First-principles data

Q: What does HSE06 ΔSCF on r2SCAN geometries give for a Zn atom (neighbours O at 1.97, 1.99, 2.02, 2.23 and 2.33 Å; nearest metal Zn at 2.78 Å; 3.89 Å from the defect) at interstitial H (charge +1; as a hydroxyl; nearest metals Ga at 2.3 Å, Ga at 2.4 Å, Zn at 2.6 Å, Zn at 2.6 Å and Ga at 2.9 Å) in amorphous-phase InGaZnO4 (remark: not checked against measurements; a learned potential made the glass; without the cell's charged background, about 0.2 eV higher per unit of positive charge)?
A: The Zn 2p chemical shift in binding energy, referenced to the average of all Zn sites in the defect-free film is -0.01 eV.